DFT results

AlIn2Sb3 in I-4m2 by r2SCAN -> min. optical phonon freq. at Γ (imag. as negative) 41.80 cm-1
AgHg in P213 by PET-OMAD-S (machine-learned potential) -> atomic volume 19 Å³/atom
BaCa2PbSe in P4/mmm by WC (remark: without LO-TO splitting) -> highest optical phonon frequency at Γ 295 cm-1
GaInAsP in Cm, (010) biaxial strain, ε = -2% by PBEsol -> ΔE vs. the undeformed cell 8.620 meV atom⁻¹, average in-plane stress (tensile positive) -2.839 GPa
K2NiF4-type Ca2SiO4 in I4/mmm, +2% biaxial strain in the (110) plane, other dimensions held by PBEsol -> εs 18
HfTiN in Pm by LDA -> D(E) averaged from about 0.4 eV below to about 0.4 eV above EF 0.500 states/eV per atom
FeNaKF4 in I4mm by LDA -> largest local spin magnetic moment μ_spin 3.486 Bohr magnetons
B2 DyMg by PBEsol (remark: without LO-TO splitting) -> highest optical phonon frequency at Γ 214 cm-1
La2NiSnO6 in P21/c, +0.5% biaxial strain in the (001) plane by PBE -> calculated energy gap 1.2 eV
MnPtAgSn in F-43m by LDA -> atomic volume 16 Å³/atom
GaIn3SbP3 in R3m by r2SCAN -> min. optical phonon freq. at Γ (imag. as negative) 59.28 cm-1
LaFePtGe2 in I-4m2 by MACE-MPA-0 (machine-learned potential) -> ΔEf -0.7 eV/atom